{"compound": "BaPdTe", "space_group": "I4₁md", "method": "r2SCAN+rVV10", "computed bandgap energy [eV]": 0.59}
{"compound": "Ge₃Rh₃Sc₂Zr", "space_group": "Amm2", "method": "r2SCAN", "mean Bader basin volume V_Bader of Sc [Å3]": 10.7, "mean Bader basin volume V_Bader of Zr [Å3]": 13.9, "mean Bader basin volume V_Bader of Rh [Å3]": 19.5, "mean Bader basin volume V_Bader of Ge [Å3]": 18.2}
{"compound": "HfN₄NbTi₂", "space_group": "P2/m", "method": "r2SCAN", "mean Bader basin volume V_Bader of Hf [Å3]": 10.4, "mean Bader basin volume V_Bader of Ti [Å3]": 7.9, "mean Bader basin volume V_Bader of Nb [Å3]": 11.4, "mean Bader basin volume V_Bader of N [Å3]": 11.3}
{"compound": "Ga₂TiZn", "space_group": "P4/mmm", "method": "r2SCAN", "Ti 3d partial density of states at the Fermi level per eV per Ti atom": 0.70, "Zn 3d partial density of states at the Fermi level per eV per Zn atom": 0.010, "Ga 4s partial density of states at the Fermi level per eV per Ga atom": 0.016, "Ga 4p partial density of states at the Fermi level per eV per Ga atom": 0.11}
{"compound": "AgScSeSrTe₂", "space_group": "Cmcm", "method": "r2SCAN+rVV10", "effective electron mass in the a direction [m_e]": 0.38, "electron effective mass along b [m_e]": 0.96, "m_e* along c [m_e]": 1.4}
{"compound": "La₃S₅", "space_group": "P6₃/mcm", "method": "r2SCAN", "E_form [eV per atom]": -2.31}
{"compound": "CuZn₃Zr", "space_group": "P2₁/m", "method": "r2SCAN", "g(E_F) [per eV per atom]": 0.40}
{"compound": "KLi3Pa4O12", "space_group": "Im-3", "method": "r2SCAN", "main component V_zz of the EFG tensor at K [×10²¹ V/m²]": 0.00, "main component V_zz of the EFG tensor at Li [×10²¹ V/m²]": 0.29, "(V_xx − V_yy)/V_zz at the Li site": 0.13, "abs(C_Q) for Li [MHz]": 0.283, "highest-frequency Li NQR line [MHz]": 0.142, "main component V_zz of the EFG tensor at Pa [×10²¹ V/m²]": 7.71}
{"compound": "RuOF", "space_group": "P21/c", "method": "r2SCAN", "volume-specific absorption cross-section σ_abs/V of a small sphere in H₂O (400–700 nm) [μm²/μm³]": 24, "volume-specific absorption cross-section σ_abs/V of a small sphere in H₂O (700–1350 nm) [μm²/μm³]": 9.5}
{"compound": "InBr2Cl", "space_group": "Cm", "method": "r2SCAN+rVV10", "effective mass of electrons in the layer plane [m_e]": 0.48, "electron DOS mass m_de [m_e]": 0.43, "N_C (300 K) [cm⁻³]": 7.2e+18, "energy offset of the second conduction band from the first [eV]": 0.52, "hole effective mass m_p* [m_e]": 2.7, "in-plane hole mass [m_e]": 1.9}
{"compound": "AgF₁₂Nb₂", "space_group": "P1̄", "method": "r2SCAN+rVV10", "site-projected magnetic moment of Ag [μB]": 0.62}
{"compound": "Au₁₁LaSn", "space_group": "C2/m", "system": "119Sn Mössbauer parameters", "method": "r2SCAN", "isomer shift at Sn nuclei (CaSnO₃ or SnO₂ standard) [mm/s]": 1.66, "Mössbauer quadrupole splitting of tin [mm/s]": -0.45, "main component V_zz of the EFG tensor at Sn [×10²¹ V/m²]": 5.18, "(V_xx − V_yy)/V_zz at the Sn site": 0.57}
{"compound": "CuFeSb₂", "space_group": "P3̄m1", "method": "r2SCAN", "Im ε_inter at ħω = 0.5 eV": 88, "Im ε_inter at ħω = 0.75 eV": 69, "Im ε_inter at ħω = 1 eV": 50, "Im ε_inter at ħω = 1.25 eV": 36, "Im ε_inter at ħω = 1.5 eV": 32, "Im ε_inter at ħω = 2 eV": 24}
{"compound": "Ga₃Hf₃Ni₂Rh", "space_group": "P6̄2m", "method": "r2SCAN", "reflectance at 450 nm [%]": 55, "reflectance at 550 nm [%]": 51, "reflectance at 633 nm [%]": 47, "reflectance at 650 nm [%]": 47}
{"compound": "Au₂Pd₂Pt", "space_group": "R3̄m", "method": "r2SCAN", "NN Pd–Pt separation [Å]": 2.77, "nearest-neighbour spacing d(Au–Au) [Å]": 2.82}
{"compound": "B₂Co₃Mg", "space_group": "P6/mmm", "method": "r2SCAN", "mean Bader basin volume V_Bader of Mg [Å3]": 5.6, "mean Bader basin volume V_Bader of Co [Å3]": 12.6, "mean Bader basin volume V_Bader of B [Å3]": 8.1}